First-principles data

formula  space group  case  method  result
Zn2Pt2Si  P-3m1, #164  -  HSE06  electronic DOS in a window of about ±0.2 eV centered on the Fermi energy 0.259 states/eV per atom
Ru3Al  Fm-3m  -  LDA  electronic DOS in a window of about ±0.2 eV centered on the Fermi energy 1.373 states/eV per atom; average Fermi velocity 1.743 10⁵ m/s; maximum spin magnetic moment on a single atom 0.000 μB
SnNiMo  P6_3/mmc, #194  constrained to the NbNiSn lattice  LDA  electronic DOS in a window of about ±0.2 eV centered on the Fermi energy 1.351 states/eV per atom; maximum spin magnetic moment on a single atom 0.000 μB
TiCu2Sn  I4/mmm  on the lattice of TiPd2Sn  AM05  electronic DOS in a window of about ±0.2 eV centered on the Fermi energy 0.859 states/eV per atom; average Fermi velocity 3.054 10⁵ m/s
face-centered cubic zinc metal  -  -  HSE06  electronic DOS in a window of about ±0.2 eV centered on the Fermi energy 0.292 states/eV per atom
PdSrP  P6_3/mmc, #194  -  vdW-DF3-opt2  electronic DOS in a window of about ±0.2 eV centered on the Fermi energy 0.653 states/eV per atom
LiO8  Cm, #8  under 1.5 GPa pressure  r2SCAN  electronic DOS in a window of about ±0.2 eV centered on the Fermi energy 0.268 states/eV per atom
diruthenium trisilicide (Ru2Si3)  I4/mmm, #139  -  HSE06  electronic DOS in a window of about ±0.2 eV centered on the Fermi energy 0.231 states/eV per atom; spin polarization near the Fermi level 41.39 %; maximum spin magnetic moment on a single atom 0.738 μB